rhombohedral SrMgNi$_{4}$Sn$_{2}$ in R-3m was studied in SevenNet-l3i5 (machine-learned potential) (remark: without LO-TO splitting), where its top optical phonon equals 341 cm-1. hexagonal Mn$_{2}$Ge in P6$_{3}$/mmc (ferromagnetic) was studied in PBEsol+SOC, where its density of states within about 0.4 eV of the Fermi level equals 0.960 states/eV per atom, its largest spin moment on one atom equals 2.182 μB and its largest orbital moment on one atom, in size equals 0.045 μB. triclinic YBrClI in P-1 (uniaxial strain ∥ [010]: +1%, transverse dimensions constant) was studied in r2SCAN+D3(BJ), where its calculated band gap equals 3.0 eV. Ba2Ga3Al4Ge in P-4m2 (+1.5% biaxial strain in the (001) plane) was studied in r²SCAN, where its density of states within about 0.2 eV of the Fermi level equals 0.216 states/eV per atom, its energy relative to the unstrained cell equals 3.401 meV/atom and its mean in-plane stress, positive in tension equals 1.564 GPa. Within LDA, cubic Li$_{6}$PO$_{5}$I in F-43m is found to have an elastic constant C44 of 42.34 GPa, a Poisson's ratio (Hill average) of 0.254, a longitudinal speed of sound in a polycrystal of 6.059 km/s, a transverse speed of sound in a polycrystal of 3.479 km/s and an elastic Debye temperature of 520.4 K. Within HSE03, rhombohedral LaAlRu$_{2}$O$_{6}$ in R3 (at the lattice parameters of LaScRu$_{2}$O$_{6}$) is found to have a largest spin moment on one atom of 0.989 μB. Within GGA-PBEsol, trigonal Ga$_{6}$N$_{2}$P$_{3}$As in P3m1 is found to have a volume of 17 Å³/atom. orthorhombic Zn$_{4}$SSe$_{2}$Te in Pmm2 was studied in Stillinger-Weber (force field), where its shear modulus (Hill average) equals 35.18 GPa, its Young's modulus (Hill average) equals 92.47 GPa, its Poisson's ratio (Hill average) equals 0.314, its longitudinal speed of sound in a polycrystal equals 5.045 km/s, its transverse speed of sound in a polycrystal equals 2.625 km/s and its elastic Debye temperature equals 305.1 K.